DFT results

formula; space group; case; method; remark; result
Si2CN4; Aea2; La replacing C; DD-RSH-CAM; this method missed its lab check on levels; "zero phonon line (electron capture at charge 0) 3.77 eV; relaxation energy (electron capture at charge 0) 1.76 eV; emission peak if radiative (electron capture at charge 0) 2.01 eV; emission width at 300 K (electron capture at charge 0) 0.85 eV"
beta-Ga2O3; C2/m; interstitial C; DD-RSH-CAM; "a lower state may be missing; a charge may not be stable; this method missed its lab check on levels"; "zero phonon line (hole capture at charge -1) 4.80 eV; relaxation energy (hole capture at charge -1) 1.92 eV; mean phonon energy (hole capture at charge -1) 78 meV; classical barrier to nonradiative capture (hole capture at charge -1) 1.08 eV; emission peak if radiative (hole capture at charge -1) 2.88 eV; emission width at 300 K (hole capture at charge -1) 0.96 eV"
antiferroelectric PbZrO3; -; Se replacing O, site 4f (2 Zr neighbours, ⟨d⟩ = 2.05 Å); r²SCAN with HSE06 band edges; "an unsure finite-size correction; a lower state may be missing"; "zero phonon line (electron capture at charge +6) 2.47 eV; relaxation energy (electron capture at charge +6) 0.84 eV; mean phonon energy (electron capture at charge +6) 44 meV; classical barrier to nonradiative capture (electron capture at charge +6) 0.80 eV; emission width at 300 K (electron capture at charge +6) 0.54 eV"
LiNbO3-type LiTaO3; -; Rh replacing Ta; DD-RSH-CAM; -; "zero phonon line (electron capture at charge -1) 3.69 eV; relaxation energy (electron capture at charge -1) 0.96 eV; mean phonon energy (electron capture at charge -1) 96 meV; lower bound on the Huang Rhys factor (electron capture at charge -1) 9.9; classical barrier to nonradiative capture (electron capture at charge -1) 1.96 eV; emission peak if radiative (electron capture at charge -1) 2.74 eV"
ScAl7N8; Cm; Ca replacing Al, ordered alloy, Wyckoff position 2a, coordinated by 4 N at an average distance of 1.91 Å; r²SCAN with HSE06 band edges + a polaron self-interaction correction; this method missed its lab check on levels; "zero phonon line (electron capture at charge 0) 3.98 eV; relaxation energy (electron capture at charge 0) 0.67 eV; mean phonon energy (electron capture at charge 0) 75 meV; lower bound on the Huang Rhys factor (electron capture at charge 0) 9.0; classical barrier to nonradiative capture (electron capture at charge 0) 4.05 eV; emission width at 300 K (electron capture at charge 0) 0.56 eV"
zinc-blende ZnS; F-43m; interstitial Al; r²SCAN with HSE06 band edges; "a lower state may be missing; the guest may have taken a host atom's site"; "zero phonon line (hole capture at charge +1) 1.74 eV; relaxation energy (hole capture at charge +1) 0.61 eV; mean phonon energy (hole capture at charge +1) 40 meV; lower bound on the Huang Rhys factor (hole capture at charge +1) 15.1; classical barrier to nonradiative capture (hole capture at charge +1) 0.52 eV; emission width at 300 K (hole capture at charge +1) 0.46 eV"
InAl3P4; P-43m; Ce replacing Al, ordered alloy; r²SCAN with HSE06 band edges; not checked against measurements; "zero phonon line (electron capture at charge +1) 1.83 eV; relaxation energy (electron capture at charge +1) 0.25 eV; mean phonon energy (electron capture at charge +1) 28 meV; classical barrier to nonradiative capture (electron capture at charge +1) 2.51 eV; emission width at 300 K (electron capture at charge +1) 0.28 eV"
tetragonal perovskite BaTiO3; -; Pd replacing Ba; DFT-HSE06; the perfect host is probably unstable at 0 K; "zero phonon line (electron capture at charge +1) 2.43 eV; relaxation energy (electron capture at charge +1) 1.07 eV; mean phonon energy (electron capture at charge +1) 66 meV; lower bound on the Huang Rhys factor (electron capture at charge +1) 16.1; classical barrier to nonradiative capture (electron capture at charge +1) 0.43 eV; emission peak if radiative (electron capture at charge +1) 1.36 eV"